RPBE gives a single ruthenium adatom on Co(0001) whose surface layer is a quarter Cu (remark: the added element's arrangement is assumed) a minimum adatom–Co distance in the ground-state adsorption geometry of 2.37 Å, a height h at the preferred adsorption site, above the top atom of the clean surface of 1.62 Å, a Bader charge at the preferred adsorption site of -0.11 e and a magnitude of the adatom's Hirshfeld magnetic moment (spin only) at the lowest-energy site of 2.03 μB.